DFT-PBEsol predicts that Mo2GeSi3 [Cm] has a bulk resistivity at room temperature of 17 μΩ-cm.
DFT-r2SCAN gives SrPtAs [I4_1md] (remark: doubtful) a bulk resistivity at room temperature of 42 μΩ-cm.
DFT-r2SCAN gives TaNiSi [F-43m] (pressurized to 20 GPa) (remark: doubtful: two programs disagree under PBEsol) a bulk resistivity at room temperature of 79 μΩ-cm.
DFT-r2SCAN gives IrPt3 [I4/mmm] a bulk resistivity at room temperature of 15 μΩ-cm.
DFT-r2SCAN gives ZrIr2Li [P4/mmm] (lattice parameters set to ZrIr2Zn values) a bulk resistivity at room temperature of 23 μΩ-cm.
DFT-r2SCAN predicts that SrAuCuSi2 [I-4m2] has a bulk resistivity at room temperature of 13 μΩ-cm.
DFT-r2SCAN predicts that PdAuCu [I4mm] has a bulk resistivity at room temperature of 2 μΩ-cm.
DFT-r2SCAN predicts that WCoGe [P6_3mc] (remark: doubtful) has a bulk resistivity at room temperature of 138 μΩ-cm.
DFT-r2SCAN predicts that Nb3Ru2Mo4 [P-3m1] has a bulk resistivity at room temperature of 43 μΩ-cm.
DFT-PBEsol predicts that Ti5ZnAl4 [P4/mmm] has a bulk resistivity at room temperature of 27 μΩ-cm.
DFT-PBEsol gives Ru3Ir2Ag [P3m1] a bulk resistivity at room temperature of 14 μΩ-cm.
DFT-r2SCAN gives Ti3Cu4Ga2 [P-62m] a bulk resistivity at room temperature of 48 μΩ-cm.